Computed values

SiCO glass without hydrogen (carbon content 9 at.%, represented by Si42C10O64), reaction Si-C + H2 → Si-H + H-C of one molecule with one Si-C bond, at one 1.98 Å bond picked for a low transition state and for a low product, with the attacked Si bonded to 3 O and 1 C, and the leaving C to 4 Si at angles of 108°, 108° and 120° to the bond, with the molecule beside it, before it reacts; r2SCAN+rVV10 (remark: the glass is a bond-switching model); Bader charge on Si at the site of attack: 3.09 e; Bader charge of the leaving carbon: -2.77 e; atoms-in-molecules (AIM) net charge of the molecule's attacking hydrogen: 0.02 e; net Bader charge on the transferring H: -0.01 e
a-SiCN:H with 39 at.% H (modeled as Si36N22C28H54), reaction Si-H + H2S → Si-SH + H2 of one molecule with one Si-H bond, at one 1.49 Å bond picked for a low transition state, with the attacked Si bonded to 1 H, 2 N and 1 C, and the leaving H to 1 Si, at the transition state; r2SCAN+rVV10 (remark: the glass is a bond-switching model; other bonds change too); Bader charge on Si at the site of attack: 2.79 e; Bader charge of the leaving hydrogen: -0.01 e; Bader charge of the molecule-derived S: -0.56 e; net Bader charge on the transferring H: -0.02 e
amorphous SiOCN (hydrogen content 11 at.%, cell composition Si40O40N18C10H14), reaction Si-O + NH3 → Si-NH2 + H-O of one molecule with one Si-O bond, at one typical 1.64 Å bond of the attacked SiO4 unit, leaving O shared by 2 Si with a bond angle of 114°, molecule adjacent prior to reaction; r2SCAN+rVV10 (remark: the glass is a bond-switching model); Bader charge on Si at the site of attack: 3.26 e; Bader charge of the leaving oxygen: -1.63 e; Bader charge of the molecule-derived N: -1.35 e; net Bader charge on the transferring H: 0.44 e
a-Si:H with 10 at.% H (H12Si108 model), reaction Si-Si + NH3 → Si-NH2 + H-Si of one molecule with one Si-Si bond, at one 2.49 Å bond picked for a low transition state, with the attacked Si bonded to 4 Si, and the leaving Si to 4 Si at angles of 82°, 111° and 132° to the bond, with the molecule beside it, before it reacts; r2SCAN+rVV10 (remark: a learned potential made the glass); Bader charge on Si at the site of attack: -0.07 e; Bader charge of the leaving silicon: -0.03 e; Bader charge of the molecule-derived N: -1.21 e; net Bader charge on the transferring H: 0.39 e
ordinary-density a-SiO2 constructed with a bond-switching algorithm, reaction Si-O + NH3 → Si-NH2 + H-O of one molecule with one Si-O bond, product state for one 1.63 Å Si–O bond chosen for a low-energy transition state, attacked Si bonded to 4 O, leaving O bonded to 2 Si with a bond angle of 131°; r2SCAN+rVV10 (remark: the glass is a bond-switching model); Bader charge on Si at the site of attack: 3.24 e; Bader charge of the leaving oxygen: -1.47 e; Bader charge of the molecule-derived N: -1.65 e; net Bader charge on the transferring H: 0.66 e
organosilicate glass (SiCOH) with one methyl group to each Si (modelled as Si22C22O33H66), reaction Si-O + HCl → Si-Cl + H-O of one molecule with one Si-O bond, at one 1.64 Å bond picked for a low transition state, with the attacked Si bonded to O at 1.62, O at 1.64, O at 1.65 and C at 1.84 Å, and the leaving O to 2 Si at an angle of 127° to the bond, with the molecule beside it, before it reacts; r2SCAN+rVV10 (remark: the glass is a bond-switching model); Bader charge on Si at the site of attack: 3.14 e; Bader charge of the leaving oxygen: -1.63 e; Bader charge of the molecule-derived Cl: -0.41 e; net Bader charge on the transferring H: 0.38 e
amorphous Si52N56H16 (a model of Si-rich SiN:H at 13 at.% H concentration), reaction Si-N + NH3 → Si-NH2 + H-N of one molecule with one Si-N bond, at one 1.83 Å bond picked for a low product, with the attacked Si bonded to 3 N and 1 Si, and the leaving N to 3 Si at angles of 114° and 125° to the bond, at the transition state; r2SCAN+rVV10 (remark: the glass is a bond-switching model); Bader charge on Si at the site of attack: 2.04 e; Bader charge of the leaving nitrogen: -2.16 e; Bader charge of the molecule-derived N: -1.58 e; net Bader charge on the transferring H: 0.47 e
Si32C16O48H32 supercell representing OSG (SiCOH) with one CH2 bridge per three oxygen bridges, reaction Si-C + HCl → Si-Cl + H-C of one molecule with one Si-C bond, product formed by breaking one 1.87 Å Si-C bond singled out for a low TS, attacked Si center bearing 2 O and 2 C, outgoing C attached to 2 H and 2 Si with its other bonds 109°, 110° and 111° from the one that breaks; r2SCAN+rVV10 (remark: the glass is a bond-switching model); Bader charge on Si at the site of attack: 3.06 e; Bader charge of the leaving carbon: -0.73 e; Bader charge of the molecule-derived Cl: -0.78 e; net Bader charge on the transferring H: 0.05 e